{"compound": "Pb₄O₂F₂IBr", "space_group": "Cmm2", "method": "DFT (LDA)", "remark": "doubtful: it includes the strain energy of another functional's geometry", "energy of mixing from Pb2OFI and Pb2OFBr in the Cmme structure [meV/atom]": 4.951}